{"compound": "calcium aluminum silicide Ca4Al5Si6", "space_group": "Cmc21", "method": "DFT-r2SCAN", "states at the Fermi level [per eV per atom]": 0.20}
{"compound": "intermetallic Sr2InBi4", "space_group": "P-4m2", "method": "r2SCAN+rVV10", "states at the Fermi level [per eV per atom]": 0.62}